DFT results

CdSe in Fm-3m | DFT-PBE (remark: doubtful) | electronic density of states near the Fermi level (within about 0.2 eV) 0.172 states/eV per atom
α-quartz silicon dioxide, (0001) surface plane, t_film = 9.2 Å | SevenNet-0 (machine-learned potential) | γ_surf 2.2 J m-2; vs expt.: SiO2 (quartz, P3121): mean surface energy 0.78 J/m² (powder)
InGaSSe in P-3m1, neutral Ga vacancy, 32 atoms/cell | PBE+D3(BJ) | mean radial displacement of the defect's first coordination shell (positive outward) -0.512 angstrom | largest displacement of a host atom 1.207 angstrom
tantalum niobium oxide (TaNbO₅) in P2/m, As-for-O substitution (site 5 of 6), doped with 10% arsenic | DFT-r2SCAN | calculated HOMO-LUMO gap 0.000 eV
rutile germanium oxide in P4₂/mnm, (110) surface plane, t_film = 6.3 Å | DFT-PBEsol (remark: doubtful: it includes the strain energy of another functional's geometry) | γ_surf 0.9 J m-2
InGaAlN3 in P21 | B3LYP | calculated VBM–CBM gap 3.5 eV
aluminum indium gallium oxide (AlIn₂GaO₆) in P-6m2, Sn-for-In substitution, substitution level 1/6 | DFT-r2SCAN | ΔE_sub 1.6 eV
AgInGe₂O₆ in R-3, (11-20) surface plane, t_film = 7.8 Å | AM05 (remark: doubtful: it includes the strain energy of another functional's geometry) | γ_surf 0.6 J m-2
GeTiO₃, Bi-for-Ge substitution in a sheet, substitution level 1/6 | MACE-MPA-0 (machine-learned potential) | ΔE_sub 1.1 eV
Si₅C₃SnGe in Cm | PET-OMat-S (machine-learned potential) | cell volume per atom 15 Å³ per atom
CoCuAl2 in P4/mmm | DFT-r2SCAN (remark: doubtful: it includes the strain energy of another functional's geometry) | heat of formation -0.4 eV atom⁻¹
La4S3Se3 in Pmc21, Cl substituting for S (site 1 of 3), 8.33% Cl | PBE+D3(BJ) | calculated max. energy gap near EF 0.535 eV | calculated HOMO-LUMO gap 0.000 eV
Ga₂NP in P-4m2, S-for-N substitution, substitution level 1/8 | MS2 (remark: doubtful: it includes the strain energy of another functional's geometry) | ΔE_sub -1.2 eV
Hf₃S₅Te, neutral S vacancy (site 4 of 5) in a sheet, 27-site supercell, all Δμ = 0 relative to the elemental phases | DFT-PBE | formation enthalpy 3.8 eV
Sn2Ge2Se3S5, sheet | HSE03 (remark: doubtful: it includes the strain energy of another functional's geometry) | alloy formation energy referenced to the corresponding SnGeSe₄ and SnGeS₄ sheets -0.271 meV atom⁻¹
Ag3Al in I4/mmm, (100) surface, 4.0 Å film | DFT-PBEsol (remark: doubtful: the k-mesh, or the interpolation on it, may be too coarse) | WF 4.5 eV
Mo₂SSeTe₂ in P3m1, Fe-for-Mo substitution (next to 6 Te), substitution level 1/8 | r2SCAN+rVV10 | total spin magnetic moment of the cell 2.001 μB | largest single-site spin moment (m_max) 2.560 μB
thorium diantimonide (ThSb₂) in Cmme, neutral Sb vacancy (5-fold site), Sb-rich chemical potentials, 24 atoms per supercell, biaxial ε∥ = +1.5% in (110) | PET-MAD-S 1.6 (machine-learned potential) | formation enthalpy 2.5 eV
W₂SeTe₃ in P3m1 | B3LYP | calculated max. energy gap near EF 1.657 eV | calculated HOMO-LUMO gap 1.657 eV
IrCuAl4 in I422 | DFT-PBE | cell volume per atom 15 Å³ per atom
Sr₄Se₃S in Pm-3m | PET-OMAD-S+D3(BJ) (machine-learned potential) | heat of formation -2.2 eV atom⁻¹
NbAs2 in C2/m, neutral As-on-Nb antisite, 36-atom cell | DFT-PBE | mean radial displacement of the defect's first coordination shell (positive outward) 0.081 angstrom | largest displacement of a host atom 0.175 angstrom
CsMoFeP2 in I-4m2, (100) surface, 3.9 Å film | DFT-PBE (remark: doubtful) | WF 3.8 eV
intermetallic CoFe in Cmmm, (100) surface plane, t_film = 5.6 Å | DFT-r2SCAN | magnetic moment 2.5 μ_B/atom
barium iridium phosphide (BaIr₂P₂) in I4/mmm, Se-for-P substitution, substitution level 1/10 | PET-OMAD-S (machine-learned potential) | ΔE_sub 1.0 eV
Ca₃PI₃ in Pm-3m, neutral I vacancy, 28 atoms/cell | DFT (LDA) (remark: doubtful) | total spin magnetic moment of the cell 0.000 μB | largest single-site spin moment (m_max) 0.000 μB
carbon (C) in Fd-3m, substitutional Si impurity, substitution level 1/54 | HSE06@PBE | calculated max. energy gap near EF 4.936 eV | calculated HOMO-LUMO gap 4.936 eV; vs expt.: undoped C (diamond, Fd-3m): band gap 5.5 eV (298 K)
copper silver sulfide (AgCuS) in Cmcm, (010) surface plane, t_film = 10.3 Å | LAK (remark: doubtful: it includes the strain energy of another functional's geometry) | γ_surf 0.4 J m-2
Ga3PAs2 in P3m1, (11-20) surface, 5.9 Å film | DFT-PBE | electron affinity 4.7 eV
KO₃Br in R3m, (11-20) surface plane, t_film = 9.1 Å | DFT-PBEsol | ionization potential 6.5 eV
BaSrTi2O6 in Amm2 | DFT-r2SCAN | calculated max. energy gap near EF 2.545 eV | calculated HOMO-LUMO gap 2.545 eV; vs expt.: Ba0.5Sr0.5TiO3 (alloy, Pm-3m): optical gap 3.2 eV (film, spin-coated at 8000 rpm on Si, annealed at 850 C, Tauc plot from reflectance)
SnHf₂GeO₈ in P2 | SevenNet-l3i5 (machine-learned potential) | K0 178 GPa